Task: estimate the vdW-DF2 result for ordered Ti4Al2.5Ga0.5 in Immm (remark: doubtful: it includes the strain energy of another functional's geometry).
Answer: energy of mixing ΔE_mix (reference states: Ti4Al3 and Ti4Ga3, both in space group P6/mmm) -4.450 meV atom⁻¹